Computed values

cyclo[CH2CH2CH2CH2CH2CH2CHCH] adsorbed on Ru(0001); rev-vdW-DF2; closest C(ads)–Ru(surf) contact 2.18 Å; closest H(ads)–Ru(surf) contact 1.90 Å; largest C-H bond length inside the adsorbate 1.17 Å; max. C-C bond length (adsorbate) 1.54 Å